DFT results

Li3Tl2Br5 (C2/m) | r2SCAN+rVV10 | shortest Li–Br distance: 2.48 Å | shortest Tl–Br distance: 3.30 Å
Sc4AlN2S (P-6m2) | r²SCAN | shortest Sc–N distance: 2.24 Å | shortest Sc–S distance: 2.60 Å | shortest Sc–Al distance: 3.02 Å
RbRaBi (P63/mmc) | r2SCAN+rVV10 | shortest Ra–Bi distance: 3.63 Å | distance between nearest rubidium atoms: 3.86 Å
Hf4NiGe4 (C2/m) | r²SCAN | shortest Ni–Ge distance: 2.36 Å | distance between nearest germanium atoms: 2.58 Å | shortest Hf–Ge distance: 2.66 Å
rhombohedral Np3Tl2KO12 (R-3m) | r²SCAN | shortest Np–O distance: 1.82 Å | shortest Tl–O distance: 2.77 Å | shortest K–O distance: 2.93 Å
La2In2Sn (Cmcm) | r²SCAN | distance between nearest indium atoms: 2.74 Å | shortest In–Sn distance: 2.86 Å | shortest La–Sn distance: 3.35 Å | shortest La–In distance: 3.43 Å
YP5O14 (C2/c) | r²SCAN | shortest P–O distance: 1.46 Å | shortest Y–O distance: 2.28 Å
orthorhombic Ga3PtSr2 (Fmmm) | r²SCAN | shortest Pt–Ga distance: 2.49 Å | shortest Sr–Pt distance: 3.28 Å | shortest Sr–Ga distance: 3.34 Å
tetragonal Sn3Yb5 (I4/mcm) | r²SCAN | distance between nearest tin atoms: 2.91 Å | shortest Yb–Sn distance: 3.14 Å
NaSc(CN2)2 (Pbcn) | r²SCAN | shortest C–N distance: 1.21 Å | shortest Sc–N distance: 2.18 Å | shortest Na–N distance: 2.48 Å
hexagonal Cr30U2P19 (P-6) | r²SCAN | shortest Cr–P distance: 2.32 Å | shortest U–P distance: 2.84 Å
CsNdP4O12 (P21) | r²SCAN | shortest P–O distance: 1.47 Å | shortest Nd–O distance: 2.38 Å | shortest Cs–O distance: 3.03 Å
tetragonal Bi5In4Ba5 (P4nc) | r2SCAN+rVV10 | shortest In–Bi distance: 2.91 Å | shortest Ba–Bi distance: 3.47 Å
hexagonal Ga2Cu3Sc (P6_3/mmc) | r²SCAN | shortest Cu–Ga distance: 2.45 Å | shortest Sc–Cu distance: 2.73 Å
C15H10F3NO2 (P21) | r2SCAN+rVV10 | shortest C–H distance: 1.08 Å | shortest C–O distance: 1.23 Å | shortest C–F distance: 1.35 Å | distance between nearest carbon atoms: 1.38 Å | shortest O–N distance: 1.38 Å | shortest C–N distance: 1.39 Å
Mg6Rh5Bi (Immm) | r²SCAN | shortest Mg–Rh distance: 2.61 Å | shortest Mg–Bi distance: 2.94 Å